DFT results

Crystal & Symmetry & System & Theory & Electron affinity [eV] \\
\hline
manganese fluosilicate (MnSiF6) & #148 & (10-14) facet, F-terminated, with F and MnSiF2 beneath, from the bulk band edges & r2SCAN+U & 2.76 \\